Computed values

inward migration of O at the N-terminated (101̄1) surface of ε-TaN, most weakly bound O adatom at a coverage of 9.5 atoms/nm² (8 per cell), the rest remaining adsorbed, from its most stable surface site to its most stable subsurface site within 2.15 Å of the surface | r²SCAN+rVV10 on rescaled rev-vdW-DF2 geometries (remark: not checked against measurements; the layer reconstructs the surface, and other reconstructions may be lower; metastable, as a structure with a displaced host atom lies lower; the highest saddle may be that of a move along the surface; the saddle leads to a state with a displaced host atom) | overall activation energy (no ZPE): 2.41 eV
NiSi₂ (Fm3̄m, no. 225), fluorite structure | r2SCAN | net Bader charge of Ni on the site with 8 Si nearest neighbors: -1.01 e
amorphous In-Ga-Zn oxide (In:Ga:Zn = 3:2:1), O atom (bonded to 2 In, 1 Ga and 1 Zn; to 2 In and 1 Ga without the defect; 3.45 Å from the defect) at an O vacancy holding two H (charge 0; as two H on metals; the missing O was bonded to 2 In, 1 Ga and 1 Zn; nearest metals Zn at 1.7 Å, Ga at 2.0 Å, In at 2.8 Å, In at 2.8 Å and In at 3.2 Å) | r2SCAN (remark: not checked against measurements; a learned potential made the glass; includes a lasting rearrangement of the glass; with the core hole its sign may differ) | O 1s BE shift (initial state only) vs. mean O BE of the defect-free film: 0.43 eV | O 1s binding energy shift in the initial-state approximation, relative to the same atom without the defect: 0.07 eV
clean rutile TiO₂(110), C atom (in C2H5; bonded to 2 H and C, and to Ti of the surface) of the adsorbed product of the step ZnEt2 → ZnEt* + Et*, adsorbed at an areal density of 0.87/nm² | r²SCAN on r²SCAN+rVV10 geometries (remark: the product may have lower forms) | ground-state partial charge on C from Bader analysis: -0.37 e | final-state Bader charge of C, including the core-hole charge: -1.20 e | screening electrons gained by the adsorbate with the core hole (Bader count, which overstates charge transfer): 0.43
Si(111) whose top-layer Si atoms each carry one Cl, etch step F2(g) → F (on its neighbour Si) + F (on the site's own Si), with the surface's Si-Si and Si-Si (the named bond) parted, and Si-Cl formed (the first reaction of F2 near the Si-Si back bond of (*Si)2SiCl2; once the site has reacted with 1 Cl2), simulation cell with a 1.15 nm² cross-section parallel to the surface | r²SCAN+rVV10 (remark: a structure isn't fully relaxed; an adsorbed atom starts beneath the surface; includes the strain of a crowded layer) | change in zero-point energy from the adsorbed state to the transition state: -0.03 eV | change in zero-point energy from the separated reactants to the transition state: -0.02 eV
AlN (wurtzite), Y content 8.33% of cation sites, (0001) film, +3% biaxial strain, Al₄₄Y₄N₄₈ SQS cell, homogeneous polarization switching via the h-BN-like structure | r²SCAN+rVV10 (remark: not checked against measurements) | switching barrier Eb: 207.9 meV per formula unit | energy difference between the reversed and initial states at fixed dopant positions: 0.5 meV per formula unit
sapphire (Al₂O₃), cobalt interstitial defect, charge state +1, 2 unpaired electrons, free-carrier scattering neglected, directionally averaged | r²SCAN + T-matrix and Boltzmann transport (remark: this method missed its lab check on dopants that give free carriers; the defect's scattering is probably a little low; leaves out scattering by the defect's spin or reorientation) | critical defect density nc for a 10% loss of lattice thermal conductivity (LTC) at 300 K: 2.9e+19 cm⁻³ | critical defect density nc for a 50% loss of lattice thermal conductivity (LTC) at 300 K: 5e+20 cm⁻³
β-Si₃N₄(0001) with 6.0 × 10¹⁴ OH/cm² and 6.0 × 10¹⁴ NH/cm², etch step (*N)2Si(OH)2 + H2O(g) → (*N)Si(OH)3 + *NH (H2O breaking the Si-N back bond; once the site has reacted with 1 H2O; the site also has a dative bond to *NH2), computational cell spanning 1.50 nm² in the surface plane | r²SCAN+rVV10 (remark: the surface is metastable, as it has a lower form) | Si-O distance at the transition state (a bond that the reaction forms): 1.89 Å | N-H distance at the transition state (a bond that the reaction forms): 1.68 Å | oxygen–hydrogen separation in the transition state for the bond that breaks: 1.03 angstrom | silicon–nitrogen separation in the transition state for the bond that breaks: 2.57 angstrom
α-cristobalite SiO₂(101) with 4.9 Q³ silanols/nm², C atom (in C2H6Al; bonded to 2 H, C and Al) of the adsorbed product of the step O-AlEt2* → O-AlHEt* + CH2=CH2 (earlier: AlEt3 monomer binds at O-H and loses Et as C2H6), adsorbed at an areal density of 0.61/nm² | r²SCAN on r²SCAN+rVV10 geometries (remark: the product may have lower forms) | ground-state partial charge on C from Bader analysis: -0.62 e | final-state Bader charge of C, including the core-hole charge: -1.32 e | screening electrons gained by the adsorbate with the core hole (Bader count, which overstates charge transfer): 0.10
ferromagnetic Co(0001) with one Co atom at a depth of 4.0 Å replaced by Ir | BEEF-vdW on rescaled rev-vdW-DF2 geometries (remark: the same calculation in rev-vdW-DF2 missed its lab check on pure metals) | formation energy of substitutional Ir on the Co site, referenced to solid Ir and ferromagnetic solid Co: 0.13 eV
Zn-doped 4H-SiC (P6₃mc, 1.3×10²¹ cm⁻³, 2.78% of C sites substituted), periodic supercell, dopant charge state q = 0, h site next to 4 Si, undoped r2SCAN cell parameters, site point group 3m, SOC not included | r2SCAN (remark: not checked against measurements; another form is close in energy, and other methods may prefer it) | ratio of doped to undoped valence-band velocity, folding-corrected, at the level for one hole per dopant: 0.92 | spectral weight kept by the valence band after unfolding, at the nominal EF for one hole per dopant: 76 % | Zn orbital weight in the valence band at EF for one hole per dopant: 0.4 % | share of the band on the replaced atom before doping, valence band, at the level that one hole per dopant would reach: 2.1 %
reactant complex of the gas-phase ligand exchange Mo(CH2CHCH2)Cp(CO)2 + Al(C2H5)3 → Mo(C2H5)Cp(CO)2 + Al(CH2CHCH2)(C2H5)2, singlet state | ωB97M-V//ωB97X-D3(BJ) (remark: not checked against measurements) | H − H(separated reactants) at 298 K: -36.0 kJ/mol